{"compound": "Fm-3m Al(100) on Fm-3m NbN(100)", "method": "r2SCAN+rVV10", "W_sep [J m-2]": 1.50, "closest atomic contact across the interface [Å]": 1.97, "contact potential difference Φ(film) − Φ(substrate) [eV]": 1.19}
{"compound": "Ti2WCo", "space_group": "P4/mmm", "method": "r2SCAN", "shear modulus of elasticity [GPa]": 73, "Young modulus [GPa]": 193}